Computed values

DFT-r2SCAN predicts that a nanosheet of HfTe2 (hafnium ditelluride) has an electron affinity of 4.74 eV.
HSE06@PBE predicts that a sheet of GeSe (+1% biaxial strain in its plane) has an electron affinity of 3.23 eV.
PBE+D4 predicts that a sheet of Ga4TeSSe2 (remark: doubtful) has an electron affinity of 4.00 eV.
DFT-PBEsol gives a nanosheet of MgSnO2 (biaxial strain ε_∥ = -2%) an electron affinity of 3.11 eV.
PBE0@PBE predicts that a nanosheet of ordered GaTe0.5Se0.5 (remark: doubtful) has an electron affinity of 3.26 eV.
DFT-PBE predicts that a nanosheet of AlP (aluminium phosphide) has an electron affinity of 3.03 eV.
r²SCAN+D3(BJ) predicts that a nanosheet of In6Se5S (+2% uniaxial strain along the shortest lattice vector, other dimensions fixed) has an electron affinity of 4.37 eV.
DFT-r2SCAN gives a sheet of SnPtS2Te2 (remark: doubtful) an electron affinity of 4.29 eV.
HSE06@PBE predicts that a nanosheet of PtO2 (platinum(IV) oxide) has an electron affinity of 4.76 eV.
DFT-r2SCAN gives a nanosheet of TiBr2 (titanium dibromide) (in the ZrBr2 lattice) an electron affinity of 4.33 eV.
DFT-PBEsol gives a nanosheet of ordered SnS1.25Se0.75 (remark: doubtful) an electron affinity of 5.19 eV.
DFT-PBEsol gives a nanosheet of BiSnSbS4 (remark: doubtful) an electron affinity of 5.20 eV.
HSE03 predicts that a sheet of Mo2SeS3 (remark: doubtful) has an electron affinity of 3.67 eV.
HSE06@PBE predicts that a nanosheet of GeP (germanium phosphide) has an electron affinity of 3.66 eV.
DFT-HSE06 predicts that a sheet of Bi4Se3Te3 has an electron affinity of 4.73 eV.
DFT-r2SCAN gives a nanosheet of ordered Hf0.5Ti0.5S0.5Se1.5 an electron affinity of 5.44 eV.
HSEsol gives a nanosheet of PtS2 (platinum(IV) sulfide) an electron affinity of 4.49 eV.
DFT-PBEsol gives a nanosheet of MoSeTe (biaxial strain ε_∥ = +2%) (remark: doubtful) an electron affinity of 4.39 eV.
DFT (LDA) predicts that a nanosheet of BiAs2SbSe3Te3 (remark: doubtful) has an electron affinity of 4.93 eV.
DFT-r2SCAN gives a nanosheet of WSSe (remark: doubtful) an electron affinity of 4.18 eV.
HSE06@PBE predicts that a nanosheet of ordered InTe0.5Se0.25S0.25 (+1.5% uniaxial strain along the shortest lattice vector, other dimensions fixed) (remark: doubtful) has an electron affinity of 4.16 eV.
DFT-PBE gives a nanosheet of ordered In0.5Ga0.5Se (biaxial strain ε_∥ = +0.75%) (remark: doubtful) an electron affinity of 4.64 eV.
revPBE predicts that a nanosheet of MoS2 (molybdenum disulphide) (biaxial strain ε_∥ = +0.8%) has an electron affinity of 4.15 eV.
DFT-PBE gives a sheet of SnPt2SSe5 (+1% uniaxial strain in its plane, at right angles to a shortest lattice vector, other dimensions held) (remark: doubtful: the k-points may have missed a band edge, or a crossing of bands) an electron affinity of 4.58 eV.